{"compound": "CHNH2* dissociation into NH2* and CH* on the Al/Ru-terminated RuAl(110) surface", "method": "r²SCAN+rVV10//rev-vdW-DF2", "remark": "the same calculation in rev-vdW-DF2 missed its lab check; the slab's lower magnetic state isn't used", "ETS − EIS, with the adsorbed reactant as initial state [eV]": 0.42}
{"compound": "formation of cyclo[CCH2CH2CHCCH2CHCH]* and H* from cyclo[CCH2CH2CHCHCH2CHCH]* on the Rh(100) facet", "method": "optB88-vdW//rev-vdW-DF2", "remark": "the same calculation in rev-vdW-DF2 missed its lab check", "ETS − EIS, with the adsorbed reactant as initial state [eV]": 0.34}
{"compound": "reaction Ir(EtCp)(chd)* → Ir(EtCp)* + chd* on Ir(111) precovered with 5.6 CO per nm²", "system": "1.61 nm² cell, chd: 1,3-cyclohexadiene", "method": "rev-vdW-DF2", "remark": "this method missed its lab check on clean surfaces' barriers; the barrier may be too high, as the path starts above the reactants' lowest state; DFT didn't follow the whole path", "ETS − EIS, with the adsorbed reactant as initial state [eV]": 1.34}
{"compound": "Hf(NH2)F4* → Hf(NH2)F3* + F* on Hf/N-terminated HfN(100)", "method": "rev-vdW-DF2", "remark": "this method missed its lab check", "ETS − EIS, with the adsorbed reactant as initial state [eV]": 1.36}